{"compound": "Ga8Se5S3", "space_group": "P3m1", "method": "r2SCAN+D3(BJ)", "computed band gap [eV]": 1.6}
{"compound": "NaMgAs", "space_group": "P4/nmm", "method": "DFT (PBE)", "computed band gap [eV]": 1.0}
{"compound": "HfSiO4", "space_group": "Cmmm", "method": "BLYP", "computed band gap [eV]": 1.9, "experiment": "HfSiO4 (amorphous): band gap 6.0 eV"}
{"compound": "HfCoNiSi2", "space_group": "I-4m2", "system": "-2.4% biaxial strain in the (001) plane", "method": "DFT (r2SCAN)", "computed band gap [eV]": 0.0}